Within r2SCANh, Cu3GaLa2O6 in #12 is found to have a computed E_gap of 3.1 eV.
Zn2PbTe3 in #44 was studied in DD-r2SCANH, where its computed E_gap equals 1.7 eV.